DFT results

rock-salt BaSe (Fm$\bar{3}$m, cubic), at 0.5 gigapascals
functional: DFT (PBEsol)
direction-averaged hole mass m$_h$ (harmonic mean): 0.457 m₀
melting temperature T$_m$: 2183 K
measured: BaSe (Fm-3m) at ambient pressure: melting point = 2053 K (phase diagram)